MACE-MPA-0 (machine-learned potential) gives orthorhombic MnCoAs [Pmm2, no. 25] a formation energy of -0.2 eV atom⁻¹.
MACE-MPA-0 (machine-learned potential) predicts that monoclinic Si$_{2}$TeO$_{3}$ [C2, no. 5] has a formation energy of -2.0 eV atom⁻¹.
PET-OMat-S (machine-learned potential) predicts that ScInZr2N4 [Cmmm] has a formation energy of -1.3 eV atom⁻¹.
GGA-PBEsol predicts that double perovskite barium indium tantalate has a formation energy of -2.8 eV atom⁻¹.
GGA-PBEsol gives cubic Ca$_{3}$BaO [Pm$\bar{3}$m, no. 221] a formation energy of -0.8 eV atom⁻¹.
r²SCAN predicts that monoclinic ordered Ge$_{0.5}$Si$_{0.5}$O$_{2}$ [C2, no. 5] (remark: doubtful: it includes the strain energy of another functional's geometry) has a formation energy of -2.4 eV atom⁻¹.
SevenNet-0 (machine-learned potential) predicts that trigonal Al$_{2}$NP [P3m1, no. 156] has a formation energy of -0.7 eV atom⁻¹.
r²SCAN predicts that rhombohedral Cd$_{2}$BVO$_{6}$ [R3, no. 146] (remark: doubtful: it includes the strain energy of another functional's geometry) has a formation energy of -2.0 eV atom⁻¹.
GGA-PBEsol gives Al2BiLa3O9 [No. 123] a formation energy of -2.7 eV atom⁻¹.
LDA predicts that orthorhombic InB$_{5}$P$_{6}$ [Amm2, no. 38] (remark: doubtful: it includes the strain energy of another functional's geometry) has a formation energy of 0.3 eV atom⁻¹.
SevenNet-0+D3(BJ) (machine-learned potential) gives trigonal LiSbO$_{2}$ [P3m1, no. 156] a formation energy of -1.5 eV atom⁻¹.
GGA-PBEsol gives orthorhombic SbNbO$_{4}$ [Pnna, no. 52] (remark: doubtful: it includes the strain energy of another functional's geometry) a formation energy of -2.1 eV atom⁻¹.
In the lab, MnS2 (hauserite, Pa-3) shows a formation enthalpy of -223.8 kJ/mol (298.15 K). GGA-PBEsol predicts that cubic MnS$_{2}$ (manganese disulfide) [Fd$\bar{3}$m, no. 227] (remark: doubtful: it includes the strain energy of another functional's geometry) has a formation energy of -0.6 eV atom⁻¹.
GGA-PBE gives hexagonal Ta$_{6}$GaSn [P$\bar{6}$m2, no. 187] a formation energy of 0.0 eV atom⁻¹.
SevenNet-0 (machine-learned potential) gives monoclinic TaWMo$_{2}$P$_{4}$ [Cm, no. 8] a formation energy of -0.7 eV atom⁻¹.
PET-OMat-S (machine-learned potential) predicts that orthorhombic ZrNiSi$_{2}$ [Pmn2$_{1}$, no. 31] has a formation energy of -0.6 eV atom⁻¹.